Simulation summary

r2SCAN ΔSCF on r2SCAN+rVV10 geometries predicts that a surface Al atom (bonded to 3 N and F; 1.8 Å below the adsorbate-free surface's top heavy atom; one of 2 alike) beside intact adsorbed SiH4 on F-covered AlN(0001) (3 F per 4 topmost Al) (adsorbed at a surface density of 1.00 × 10¹⁴ per cm²) (remark: its lab check passed, but had no case like this; the slab has an unscreened polarization field; the slab's own field lowers the top's lines by roughly 0.55 eV against the substrate's; its calibration, in a metal, may not carry over; a bond of the surface opens) has a binding energy E$_b$ of the aluminum 2p3/2 level with respect to the vacuum level of the surface without adsorbates (calibrated to one measured line) of 80.90 eV.